Ge5SiN8 [F-43m], neutral N vacancy (next to 4 Ge), 28-atom cell; DFT (PBEsol); average outward movement of the atoms coordinating the defect site: -0.010 angstrom; maximum change in position of a host atom: 0.167 angstrom
tetragonal WIrO₆ [P4/mmm, no. 123], neutral tungsten vacancy (V_{W}), supercell size: 32 atoms; DFT (PBE); average outward movement of the atoms coordinating the defect site: 0.085 angstrom; maximum change in position of a host atom: 0.166 angstrom
LaIn2N3 [P-3m1], neutral In-on-La antisite, 24-atom cell; DFT (PBEsol); average outward movement of the atoms coordinating the defect site: -0.073 angstrom; maximum change in position of a host atom: 0.081 angstrom
tetragonal Sc₃InN₄ [I4/mmm, no. 139], neutral indium antisite on the scandium site (In_{Sc}) (site 2 of 2), supercell size: 32 atoms; DFT (PBEsol); average outward movement of the atoms coordinating the defect site: 0.050 angstrom; maximum change in position of a host atom: 0.081 angstrom
trigonal InGaAl₂P₄ [P3m1, no. 156], neutral gallium vacancy (V_{Ga}), supercell size: 32 atoms; DFT (PBEsol); average outward movement of the atoms coordinating the defect site: -0.081 angstrom; maximum change in position of a host atom: 0.100 angstrom
WSeTe [P63mc], neutral W vacancy, 24-atom cell; r²SCAN+D3(BJ); average outward movement of the atoms coordinating the defect site: 0.008 angstrom; maximum change in position of a host atom: 0.368 angstrom
rhombohedral ZnAl₆ [R3̄m, no. 166], neutral aluminum vacancy (V_{Al}) (site 1 of 3), supercell size: 28 atoms; DFT (PBE); average outward movement of the atoms coordinating the defect site: -0.036 angstrom; maximum change in position of a host atom: 0.082 angstrom
CaLaAlO4 [I4mm], neutral Ca vacancy, 35-atom cell; DFT (PBE); average outward movement of the atoms coordinating the defect site: 0.140 angstrom; maximum change in position of a host atom: 0.224 angstrom